Co(CH3N(CH2)CH2CH2N(CH3)CH3) adsorbed on Al/Co-terminated CoAl(110) precovered with 5.5 AlCl per nm² (0.91 nm² cell) was studied in rev-vdW-DF2 (remark: an adsorbed state may be short-lived), where its C-C bond length within the adsorbate equals 1.50 Å.